First-principles data

At the HSE06+BSE level, InBr2 (C2/m) shows a binding energy of the lowest direct exciton of 0.587 eV, an energy of the lowest bright exciton of 2.629 eV and a refractive index at 589 nm with excitons of 2.471.

According to HSE06+BSE, Cs2NaAsF6 (Fm-3m) has a binding energy of the lowest direct exciton of 1.371 eV, an energy of the lowest bright exciton of 4.665 eV and a refractive index at 589 nm with excitons of 1.687.

According to HSE06+BSE, CaSc₂ZrO₆ (R3) (pressurized to 5 GPa) has a binding energy of the lowest direct exciton of 0.899 eV, an energy of the lowest bright exciton of 5.330 eV and a refractive index at 589 nm with excitons of 2.141.

According to HSE06+BSE, Cs₃F₂Br (P-3m1) (-4.5% equibiaxial strain in (10-10)) has a binding energy of the lowest direct exciton of 0.792 eV, an energy of the lowest bright exciton of 4.780 eV and a refractive index at 589 nm with excitons of 1.720.

According to HSE06+BSE, ZrMoWO8 (P3m1) has a binding energy of the lowest direct exciton of 1.314 eV, an energy of the lowest bright exciton of 3.668 eV and a refractive index at 589 nm with excitons of 2.063.

According to HSE06+BSE, HgCN₂ (P2₁/c) has a binding energy of the lowest direct exciton of 0.537 eV and a refractive index at 589 nm with excitons of 2.342.

According to HSE06+BSE, RbCN (Pmmn) (on the lattice of KCN) has a binding energy of the lowest direct exciton of 3.058 eV, an energy of the lowest bright exciton of 3.897 eV and a refractive index at 589 nm with excitons of 1.611.

At the HSE06+BSE level, SrPbSn2O6 (R3) (+0.8% uniaxial strain along [0001]) shows a binding energy of the lowest direct exciton of 0.475 eV, an energy of the lowest bright exciton of 3.434 eV and a refractive index at 589 nm with excitons of 2.226.